{"formula": "Al-doped Σ11(113)[1-10] symmetric tilt grain boundary in bcc Mo", "case": "areal solute density 1.01 atoms/nm²", "xc": "DFT (PBEsol)", "remark": "the same calculation in r2SCAN missed its lab check", "solute segregation energy from its most stable site in bulk Mo to the most favourable segregation site (negative for exothermic segregation) [eV]": -0.35}